Calculated properties

crystal & space group & system & functional & surface energy [J/m2] \\
\hline
niobium vanadium oxide NbVO5 & Cm, no. 8 & (010) slab, d_slab = 5.6 Å & GGA-PBEsol & 0.54 \\